Calculations on a freestanding sheet of ZnSn5O6 with PBE0@PBE (remark: doubtful) yield an electron affinity χ of 1.93 eV.